Simulation summary

[transition-state theory on r2SCAN+rVV10] clean copper (111) surface, reaction [CH2O3S]H* + RuO4 → [CH2O3S]ORuO2(OH)* at a full inhibitor layer of methanesulfonic acid (bound by MeSO3H → CH3SO3* + ½ H2; 5.4 per nm²), A = 1.48 nm², P = 10 Pa (remark: not checked against measurements; an unconfirmed saddle; the adsorbed precursor is ionized, so this holds only at about one per cell; the reference layer relaxed to a lower form; with estimated vibrations): Arrhenius activation energy of the reaction from the adsorbed state (250 °C) = 1.45 eV, log10 of the prefactor of the reaction from the adsorbed state in s⁻¹ (250 °C) = 11.6, log10 of the rate constant of the reaction from the adsorbed state in s⁻¹ (250 °C) = -2.4
[transition-state theory on rev-vdW-DF2//r2SCAN+rVV10] amorphous Si3N4 with surface densities of 4.3 NH2 and 4.3 NH per nm², reaction [CHO2]* + Mo(CO)6 → [CHO2]Mo(CO)5* + CO at a full inhibitor layer of HCOOH (bound by HCOOH + NH2* → CHO2* + NH3; 4.3 per nm²), less one molecule per cell,, A = 1.16 nm², P = 10 Pa (remark: not checked against measurements; its edge-sharing tetrahedra may be unusually reactive; one patch of a glass that a learned potential made; the slab has a lower form; with estimated vibrations): Arrhenius activation energy of the reaction from the adsorbed state (250 °C) = 1.27 eV, log10 of the rate constant of the reaction from the adsorbed state in s⁻¹ (250 °C) = 1.1, log10 of the reverse rate constant in s⁻¹ (250 °C) = 7.4, log10 of the reaction probability per collision (250 °C) = -11.2